Calculated properties

Task: estimate the HSE06 result for Zr4Pd4Li3Ag (space group Imm2) (remark: doubtful: the cell and its end members may not have kept one structure).
Answer: ZrPdAg–ZrPdLi mixing energy (I4mm endmembers as reference) -11.55 meV per atom

Task: estimate the r2SCAN+SOC result for Zr₄Pd₄LiAg₃ intermetallic (space group Imm2, orthorhombic) (remark: doubtful: it includes the strain energy of another functional's geometry).
Answer: ZrPdAg–ZrPdLi mixing energy (I4mm endmembers as reference) -10.16 meV per atom

Q: What does r2SCAN give for Zr₂Pd₂LiAg intermetallic (space group Amm2, orthorhombic) (remark: doubtful: the cell and its end members may not have kept one structure)?
A: The ZrPdAg–ZrPdLi mixing energy (I4mm endmembers as reference) is -18.52 meV per atom.